DFT results

Task: estimate the SG4 result for ScInPo2 (P-3m1) (remark: without LO-TO splitting).
Answer: ω_max(Γ) 231 cm-1

Task: estimate the PET-OMat-S (machine-learned potential) result for SrCaIr2Al6 (Amm2) (remark: without LO-TO splitting).
Answer: ω_max(Γ) 348 cm-1

Q: What does HSE06+D3(BJ) give for C6H8I4Hg2N2 (P-1) (remark: without LO-TO splitting)?
A: The ω_max(Γ) is 3186 cm-1.

Task: estimate the HSE12s result for Mg2NiCd (Fm-3m) (remark: without LO-TO splitting).
Answer: ω_max(Γ) 257 cm-1

Q: What does r²SCAN+D3(BJ) give for C2H6Hg2O6S2 (C2/c) (at 1.5 GPa) (remark: without LO-TO splitting)?
A: The ω_max(Γ) is 3188 cm-1.

Task: estimate the PBEsol result for Sc2BC2 (I4/mmm) (-0.75% biaxial strain in the (001) plane) (remark: without LO-TO splitting).
Answer: ω_max(Γ) 1320 cm-1

Task: estimate the r2SCAN result for B3AlN4 (Amm2) (remark: without LO-TO splitting).
Answer: ω_max(Γ) 1083 cm-1

Q: What does PBEsol give for EuSi2 (I41/amd) (remark: without LO-TO splitting)?
A: The ω_max(Γ) is 474 cm-1.

Q: What does SevenNet-0 (machine-learned potential) give for Na2ZnSnSe4 (I-42m) (remark: without LO-TO splitting)?
A: The ω_max(Γ) is 224 cm-1.

Task: estimate the PBEsol result for MgMnCuPt (F-43m) (remark: not the ground state; without LO-TO splitting).
Answer: ω_max(Γ) 305 cm-1

Task: estimate the PET-OMat-S (machine-learned potential) result for CoCuAgAl3 (I4/mmm) (remark: without LO-TO splitting).
Answer: ω_max(Γ) 333 cm-1

Q: What does PET-OMat-S (machine-learned potential) give for Hf4Pt4InGaSb2 (I-4) (remark: without LO-TO splitting)?
A: The ω_max(Γ) is 190 cm-1.

Q: What does PET-OMat-S (machine-learned potential) give for Ta3Co4Ag (P3m1) (remark: without LO-TO splitting)?
A: The ω_max(Γ) is 245 cm-1.

Q: What does PET-OMAD-S (machine-learned potential) give for Ir2Cu3Al3 (P3m1) (remark: without LO-TO splitting)?
A: The ω_max(Γ) is 397 cm-1.

Q: What does SevenNet-0 (machine-learned potential) give for CsPO2 (P3121) (remark: without LO-TO splitting)?
A: The ω_max(Γ) is 1117 cm-1.

Q: What does LDA give for hcp Mg (P63/mmc) (+2% biaxial strain in the (0001) plane) (remark: doubtful: the k-mesh, or the interpolation on it, may be too coarse; without LO-TO splitting)?
A: The ω_max(Γ) is 257 cm-1.
In experiments on unstrained Mg (hcp, P63/mmc), the highest zone-centre phonon is 7.23 THz (290 K, Γ3+ mode, from force-constant fit to measured phonon data).

Q: What does PBEsol give for CdGaSbSe (R3m) (remark: without LO-TO splitting)?
A: The ω_max(Γ) is 222 cm-1.

Q: What does PET-MAD-S 1.6+D3(BJ) (machine-learned potential) give for CdHg2ZnTe4 (P-4m2) (remark: without LO-TO splitting)?
A: The ω_max(Γ) is 177 cm-1.

Q: What does PBEsol give for trirutile ZnTa2O6 (remark: without LO-TO splitting)?
A: The ω_max(Γ) is 878 cm-1.

Task: estimate the PET-OMAD-S (machine-learned potential) result for Al6O (R-3m) (remark: without LO-TO splitting).
Answer: ω_max(Γ) 644 cm-1

Task: estimate the PBEsol result for SrCaS4 (P4/nbm) (remark: without LO-TO splitting).
Answer: ω_max(Γ) 478 cm-1

Q: What does HSE06 give for MgNa2SnS4 (I-4) (remark: doubtful: it relaxed to a cell whose proportions differ from the given one's by over 8%; without LO-TO splitting)?
A: The ω_max(Γ) is 362 cm-1.

Q: What does HSE06 give for V3Ag2 (I4/mmm) (remark: without LO-TO splitting)?
A: The ω_max(Γ) is 313 cm-1.

Task: estimate the HSE06+D3(BJ) result for C16H12N2O8PtS4 (P-1) (at 4 GPa) (remark: doubtful: the cell isn't fully relaxed; without LO-TO splitting).
Answer: ω_max(Γ) 3296 cm-1